First-principles data

With r²SCAN, we obtain for CdRb<sub>2</sub>SiTe<sub>4</sub> in I-42m, no. 121 a magnetization M of 0.00 Bohr magnetons per atom.